Computed values

[r2SCAN meta-GGA] PbFCl-type FLaS: bulk modulus = 99 GPa
[r2SCAN meta-GGA] HfMg2Zr2 [I4/mmm, No. 139]: net magnetic moment = 0.00 μB/atom
[HSE06+D3] ordered CdSe0.25S0.75 [Pmn2_1, No. 31]: calculated least direct gap = 2.10 eV, calculated band gap with spin-orbit coupling = 2.05 eV, density = 5.13 g/cm³, energy above competing phases = 2 meV/atom
[r²SCAN+rVV10] CsCuTeS3 [P213], (100) surface (remark: about 0.4 eV less on a face of like energy): semilocal electron affinity = 3.45 eV, semilocal ionisation energy = 5.45 eV
[r²SCAN+rVV10] BiCuOS [P4/nmm, No. 129]: shear modulus = 41 GPa, Young's modulus = 109 GPa
[r2SCAN meta-GGA] GaGeTc [I4/mmm, No. 139]: volume = 16.0 Å³/atom
[HSE06 hybrid DFT] CrLiO4Ti [Imma, No. 74]: calculated band gap = 3.45 eV
[r2SCAN meta-GGA] IrNbNi2(010) [Cmcm, No. 63], ISPIN = 1: surface energy = 2.53 J/m2
[r2SCAN meta-GGA] SbSc3Te2(01-12) [R-3m, No. 166]: adsorption energy of whole N2 in r2SCAN = -1.08 eV
[r2SCAN meta-GGA] MnFe3Al4 [P4/mmm]: energy of the cheapest swap of two unlike atoms = -0.28 eV
[r²SCANh] O47Pt8SSr8Te8 [P1, No. 1]: formation energy = -1.53 eV/atom
[HSE06 hybrid DFT] AgCuInGaTe4 [I-4]: calculated least direct gap = 1.11 eV